First-principles data

compound, symmetry, functional, result
AgAlSiO₄, "I-4, #82", PBEsol, bulk modulus K 79 GPa
Al₅N₂P₃, "R3m, #160", r2SCAN, softest optical mode frequency at q = 0 (negative if unstable) 79.44 cm^-1